Compound, Space group, System, Functional, Average DOS within approximately ±0.2 eV of the Fermi level [states/eV per atom], Strain energy [meV per atom], τ [GPa]
Ga3AlN3As, P3m1, +1.2% shear strain between [1-100] and [11-20], GGA-PBEsol, 0.134, 0.520, 1.016